Simulation summary

| compound | system | functional | remark | result |
|---|---|---|---|---|
| bare Mo(110) | Cl atom (in BCl2; bonded to B, and to 2 Mo of the surface) of the adsorbed product of the step BCl3 → BCl2* + Cl*, coverage 0.89 per nm² | r2SCAN ΔSCF on r2SCAN+rVV10 geometries | its lab check passed, but had no case like this; the product may have lower forms | core-level Cl 2p3/2 binding energy (from the Fermi level, calibrated to one measured line) 199.90 eV |
| pristine RuAl (110) facet | Cl atom (bonded to Si, and to Ru of the surface; one of 4 alike) of intact adsorbed Si2Cl6, coverage = 1.00/nm2 | PBEsol ΔSCF on r2SCAN+rVV10 geometries | its lab check passed, but had no case like this; at best metastable, as a reacted form is lower | core-level Cl 2p3/2 binding energy (from the Fermi level, calibrated to one measured line) 200.48 eV |
| β-Si3N4(0001) surface with 6.0 NH2 and 6.0 NH groups per nm² | Cl atom (bonded to Zr; accepting an H bond from N; one of 3 alike) of intact adsorbed ZrCl4, coverage = 0.67/nm2 | PBEsol ΔSCF on r2SCAN+rVV10 geometries | its lab check passed, but had no case like this | core-level Cl 2p3/2 binding energy (from the vacuum level of the adsorbate-free surface, calibrated to one measured line) 203.42 eV |
| θ-TaN(0001), with a full layer of NH in the places of the next N | Cl atom (in Cl3Hf; bonded to Hf; accepting an H bond from N; one of 3 alike) of the adsorbed product of the step N-H* + HfCl4 → N-HfCl3* + HCl, coverage = 1.12/nm2 | RPBE ΔSCF on r2SCAN+rVV10 geometries | its lab check passed, but had no case like this; an idealized termination; the slab is probably too thin, so it may be 0.4 eV off; the product may have lower forms | core-level Cl 2p3/2 binding energy (from the Fermi level, calibrated to one measured line) 198.07 eV |